Task: estimate the DFT (r2SCAN) result for Ta4AuC2As (space group P-6m2).
Answer: formation energy -0.58 eV/atom